First-principles data

gallium oxide (Ga2O3) (C2/m, #12), β-gallia-type structure, axes b < c < a, β = 104°, in uniaxial strain normal to (001), lateral lattice held; r2SCAN meta-GGA (remark: past the first instability in r2SCAN); length of the most stretched Ga–O bond at 10.5% tensile strain 2.227 Å; length of the most stretched Ga–O bond at 11.2% tensile strain 2.280 Å; length of the most stretched Ga–O bond at 11.6% tensile strain 2.317 Å; length of the most stretched Ga–O bond at 12% tensile strain 2.586 Å